{"compound": "Co3NiSn2", "space_group": "Amm2", "method": "GGA-PBE", "DOS near EF (about ±0.2 eV) [states/eV per atom]": 1.187, "electron spin polarization in an energy window around EF [%]": -54.87, "largest on-site spin moment [Bohr magnetons]": 0.989}
{"compound": "NbCr2N3", "space_group": "Immm, no. 71", "method": "vdW-DF-cx", "E_form [eV/atom]": -1.02}
{"compound": "Al2Mo", "space_group": "P4/mmm, no. 123", "system": "-0.75% (001) biaxial strain", "method": "r²SCAN", "lowest Γ-point phonon frequency excluding acoustic modes (imaginary reported as negative) [cm-1]": 161.7}
{"compound": "RuWO4", "space_group": "P-421m, no. 113", "method": "revTPSS", "remark": "doubtful: it includes the strain energy of another functional's geometry", "E_form [eV/atom]": -1.49}
{"compound": "lutetium orthotantalate", "space_group": "Pnc2, no. 30", "method": "GGA-PBEsol", "remark": "doubtful", "E_form [eV/atom]": -3.25}
{"compound": "lanthanum aluminum oxide", "space_group": "Imma, no. 74", "method": "GGA-PBE", "ΔE relative to Pm-3m [meV/atom]": -6.96}
{"compound": "HfSnO4", "space_group": "Cmmm", "system": "+1% uniaxial strain along [010]", "method": "rSCAN", "me* [m_e]": 0.36}
{"compound": "Al2AsSb", "space_group": "Cm, no. 8", "system": "Cm configuration, 44% heteroatomic pairs", "method": "r²SCAN", "remark": "doubtful: it includes the strain energy of another functional's geometry", "energy relative to the Cm ordering with 61% unlike pairs [meV/atom]": 9.924}
{"compound": "TlYS2", "space_group": "R-3m", "method": "GGA-PBE", "computed band gap [eV]": 1.51}
{"compound": "α-quartz silicon dioxide", "system": "uniaxial [0001] strain of -3.6%", "method": "HSE06@PBE", "computed band gap [eV]": 7.57, "expt.": "unstrained SiO2 (quartz, P3121): band gap = 9.0 eV (approximate)"}
{"compound": "GeSc2Se2Te2", "space_group": "I-4m2, no. 119", "method": "PET-OMat-S (machine-learned potential)", "lowest Γ-point phonon frequency excluding acoustic modes (imaginary reported as negative) [cm-1]": -88.23}
{"compound": "Ba2Bi2O2Se3", "space_group": "C2/m", "system": "+0.75% uniaxial strain along [010]", "method": "GGA-PBE", "me* [m_e]": 0.34}